rhombohedral CsBaSrO₆I (space group No. 146) was studied in r2SCAN meta-GGA (remark: doubtful), where its lowest q = 0 optical phonon frequency ν_opt (minus sign if imaginary) equals 33.50 cm-1, its mean high-frequency relative permittivity equals 3.111, its direction-averaged n(0) equals 1.764 and its birefringence n∥ − n⊥ relative to the optic axis equals -0.061. Within CHGNet 0.3.0 (machine-learned potential), YGaCO (space group R-3m) (-1.5% uniaxial strain along [1-100]) is found to have a strain-induced change in total energy of 1.240 meV/atom and a uniaxial stress (tension positive) of -2.028 GPa. Within HSE06 hybrid DFT, orthorhombic YNaSSe (space group No. 65) is found to have a density of 3.867 g/cm3, an average nearest-neighbour interatomic distance of 2.735 angstrom, an a-axis lattice constant of 9.192 angstrom, a unit-cell parameter b of 10.43 angstrom, a unit-cell parameter c of 3.996 angstrom and an avg. NN distance at the Na site (4 neighbors) of 2.868 angstrom. Within DFT (PBEsol), tetragonal Na₂Li₂SSe (space group No. 99) (remark: doubtful: two programs disagree under PBEsol) is found to have a lowest q = 0 optical phonon frequency ν_opt (minus sign if imaginary) of 127.5 cm-1. Within HSE06 hybrid DFT, rhombohedral V₂Zn₂C (vanadium zinc carbide) (space group No. 166) (remark: without LO-TO splitting) is found to have a highest-frequency Γ mode without LO–TO splitting of 729 cm-1. trigonal HfSn₄S₆Se₄ (space group No. 156) (+1.5% biaxial strain parallel to (0001)) was studied in DSH, where its calculated VBM–CBM gap equals 1.4 eV. Within r2SCAN meta-GGA, Ag2CuSbTe4 (space group I-42m) (+2% uniaxial strain along [100], other dimensions held) is found to have a lowest q = 0 optical phonon frequency ν_opt (minus sign if imaginary) of 38.75 cm-1. Within r2SCAN meta-GGA, hexagonal Ta₃WN₄ (tantalum tungsten nitride) (space group No. 187) is found to have a density of 15.29 g/cm3, an average nearest-neighbour interatomic distance of 2.209 angstrom, an a-axis lattice constant of 2.926 angstrom, a unit-cell parameter c of 11.46 angstrom and an avg. NN distance at the W site (6 neighbors) of 2.190 angstrom.